Simulation summary

We ran GGA-PBEsol on Ni2GeO4 (space group Fd-3m, no. 227) (temperature: 300, grain: 50) and found that its four-phonon scattering fraction for heat-carrying phonons at 300 K (BTE, PBEsol) is 3.3 % and its mean free path at which the normalised cumulative κph reaches 0.5 at 300 K in PBEsol BTE calculations is 150.4 nm.
When Cu2HgSnSeS3 (space group Cm) (temperature: 300) is calculated with GGA-PBEsol, the four-phonon scattering fraction for heat-carrying phonons at 300 K (BTE, PBEsol) is 27.8 % and the mean free path at which the normalised cumulative κph reaches 0.5 at 300 K in PBEsol BTE calculations is 71.4 nm.
When MnCs2Te2 (space group Ibam, no. 72) (temperature: 300) is calculated with GGA-PBEsol, the four-phonon scattering fraction for heat-carrying phonons at 300 K (BTE, PBEsol) is 14.1 % and the mean free path at which the normalised cumulative κph reaches 0.5 at 300 K in PBEsol BTE calculations is 12.6 nm.
We ran GGA-PBEsol on CdGdRbTe3 (space group Cmcm, no. 63) (temperature: 300) and found that its four-phonon scattering fraction for heat-carrying phonons at 300 K (BTE, PBEsol) is 19.6 % and its mean free path at which the normalised cumulative κph reaches 0.5 at 300 K in PBEsol BTE calculations is 9.4 nm.
When spinel Cr2MgO4 (temperature: 300) is calculated with GGA-PBEsol, the four-phonon scattering fraction for heat-carrying phonons at 300 K (BTE, PBEsol) is 10.8 % and the mean free path at which the normalised cumulative κph reaches 0.5 at 300 K in PBEsol BTE calculations is 158.4 nm.
When hollandite-type MnO2 (temperature: 300) is calculated with GGA-PBEsol, the four-phonon scattering fraction for heat-carrying phonons at 300 K (BTE, PBEsol) is 2.6 % and the mean free path at which the normalised cumulative κph reaches 0.5 at 300 K in PBEsol BTE calculations is 154.4 nm.